Calculated properties

compound & case & theory & remark & quadrupole coupling C_Q of ¹⁷O [MHz] \\
\hline
amorphous InGaZnO4 & O atom (bonded to 1 Ga and 3 Zn; 2.85 Å from the defect) at an O vacancy (charge +2; the missing O was bonded to 3 In and 1 Ga; nearest metals In at 2.2 Å, Ga at 2.4 Å, In at 2.4 Å, In at 2.6 Å and Ga at 3.4 Å) & HSE06 on r2SCAN geometries & such values missed their lab check; a learned potential made the glass & -4.56 \\